amorphous HfO2 with 6.7 OH groups/nm², surface Hf atom (bonded to 7 O, and to Cl of the adsorbate; 3.6 Å below the adsorbate-free surface's top heavy atom) beside intact adsorbed WCl6, coverage 0.84 per nm² by HSE06 ΔSCF on r2SCAN+rVV10 geometries (remark: its lab check passed, but had no case like this; one small patch, and a learned potential made the glass; at best metastable, as a reacted form is lower; a bond of the surface opens; less sure for a transition metal in a compound) → E_B(Hf 4f7/2) − E_B(substrate Hf 4f7/2) 0.46 eV